Computed values

tetragonal V<sub>2</sub>MoAu [P4/nmm, tetragonal] by MACE-MPA-0 (machine-learned potential) => formation energy per atom -0.1 eV atom⁻¹
trigonal NaInHfF<sub>6</sub> [P312, trigonal] by LDA (remark: doubtful: it includes the strain energy of another functional's geometry) => formation energy per atom -3.2 eV atom⁻¹
monoclinic Rb<sub>3</sub>Cr<sub>3</sub>Te<sub>5</sub>S [Cm, monoclinic] by HSE06 => formation energy per atom -0.8 eV atom⁻¹
tetragonal Cu<sub>2</sub>InBS<sub>4</sub> [I-4, tetragonal] by PET-OMAD-S (machine-learned potential) => formation energy per atom -0.4 eV atom⁻¹
MgGaP [P4/nmm] by SevenNet-l3i5 (machine-learned potential) => formation energy per atom -0.3 eV atom⁻¹
tetragonal Hf<sub>2</sub>RuZn [P4/mmm, tetragonal] by PET-OMat-S (machine-learned potential) => formation energy per atom -0.5 eV atom⁻¹
monoclinic ZrTe<sub>2</sub>Cl<sub>2</sub> [C2/m, monoclinic] by rev-vdW-DF2 => formation energy per atom -1.2 eV atom⁻¹
tetragonal Rh<sub>3</sub>Al<sub>5</sub> [P4mm, tetragonal] by MS-B86bl => formation energy per atom -0.5 eV atom⁻¹
trigonal Ba<sub>3</sub>S<sub>2</sub>Se [P-3m1, trigonal] by PBEsol => formation energy per atom -2.1 eV atom⁻¹
monoclinic ordered Mg<sub>0.25</sub>Zn<sub>0.75</sub>Se<sub>0.25</sub>Te<sub>0.5</sub>S<sub>0.25</sub> [Pm, monoclinic] by PET-OMat-S (machine-learned potential) => formation energy per atom -0.7 eV atom⁻¹
orthorhombic Ni<sub>2</sub>CuAl<sub>3</sub> [Cmmm, orthorhombic] by r2SCAN+rVV10 => formation energy per atom -0.5 eV atom⁻¹
trigonal Mg<sub>2</sub>Pd<sub>3</sub>Sn [P-3m1, trigonal] by PBEsol+SOC => formation energy per atom -0.7 eV atom⁻¹
hexagonal VFeP [P6<sub>3</sub>/mmc, hexagonal] by PET-OMat-S (machine-learned potential) => formation energy per atom -0.5 eV atom⁻¹
FePtAl2 [P4/mmm] by r2SCAN => formation energy per atom -0.6 eV atom⁻¹
orthorhombic Rb<sub>4</sub>AuBr<sub>3</sub> [Cmmm, orthorhombic] by vdW-DF-cx => formation energy per atom -1.6 eV atom⁻¹
rhombohedral Zr<sub>2</sub>GaC [R3m, rhombohedral] by PET-OMat-S (machine-learned potential) => formation energy per atom -0.8 eV atom⁻¹
tetragonal RhCu<sub>2</sub> [I4/mmm, tetragonal] by PET-OMat-S (machine-learned potential) => formation energy per atom 0.1 eV atom⁻¹
Y2AgSi [Amm2] by r2SCAN => formation energy per atom -0.6 eV atom⁻¹
rhombohedral HfNb<sub>2</sub>Si<sub>2</sub>C<sub>5</sub> [R3m, rhombohedral] by r2SCAN-L => formation energy per atom 0.0 eV atom⁻¹
tetragonal GaAsO<sub>4</sub> [I4<sub>1</sub>/amd, tetragonal] by PBEsol => formation energy per atom -1.4 eV atom⁻¹; vs observed: GaAsO4 (P3121): formation enthalpy -240.6 kcal/mol (298 K)
tetragonal Sn<sub>3</sub>Si<sub>11</sub> [I-4m2, tetragonal] by HSE06 (remark: doubtful: it includes the strain energy of another functional's geometry) => formation energy per atom 0.1 eV atom⁻¹
trigonal MgHg<sub>2</sub>Zn<sub>3</sub>Te<sub>6</sub> [P3m1, trigonal] by PET-OMAD-S+D3(BJ) (machine-learned potential) => formation energy per atom -0.3 eV atom⁻¹
tetragonal Cu<sub>2</sub>ZnHfSe<sub>4</sub> [I-4, tetragonal] by mBEEF => formation energy per atom -0.7 eV atom⁻¹
Bi2S2Se [Immm] by optB88-vdW => formation energy per atom -0.4 eV atom⁻¹